Computed values

HSE06 predicts that K2OsO2Br4 (I4/mmm) has a formation energy of -1.18 eV/atom. r²SCAN predicts that orthorhombic Y3LaC8 (Immm) has a mean distance from La to its 10 nearest neighbours of 2.720 Å. LDA predicts that HfSi2C3 (Pmm2) has a calculated smallest direct gap of 0.811 eV. r2SCAN+rVV10 gives orthorhombic Hf6TeSe3 (Amm2) (+1% biaxial strain in the (001) plane) a volume of 22.4 Å³/atom. PBEsol+D3 predicts that SrGaAlSe4 (P4/nbm) has a formation energy of -1.22 eV/atom. r2SCAN+D3(BJ) gives orthorhombic GeN (Pnnm) (remark: without LO-TO splitting) a highest zone-center phonon of 878 cm-1. r²SCAN gives orthorhombic RbCsSbF5 (Amm2) (-1.6% biaxial strain in the (100) plane) a lattice constant a of 7.063 Å, a lattice constant b of 6.452 Å, a lattice constant c of 13.93 Å, a density of 4.553 g/cm³, a mean distance to the nearest neighbour of 2.269 Å and a shortest distance from Rb to its first shell of neighbours of 2.819 Å. PBEsol predicts that tetragonal TiZrSi (P4/nmm) has a lowest optical phonon at the zone centre (negative if imaginary) of 144.2 cm⁻¹, a resistivity from phonons at 300 K (in the basal plane) of 29.29 μΩ cm, a resistivity from phonons at 300 K (along c) of 64.78 μΩ cm, an electron-phonon coupling constant λ of 0.419 and an electrons' mean free path at 300 K of 3.591 nm. OFR2 gives YRhGe3 (I4mm) a density of states within about 0.2 eV of the Fermi level of 0.292 states/eV per atom. LDA predicts that ScCuOTe (P4/nmm) has a calculated smallest direct gap of 0.812 eV. r²SCAN gives orthorhombic InScN2 (Pmmn) a formation energy of -1.03 eV/atom. r²SCAN gives trigonal Ga2B4As3Sb3 (P3m1) (remark: without LO-TO splitting) a highest zone-center phonon of 657 cm-1.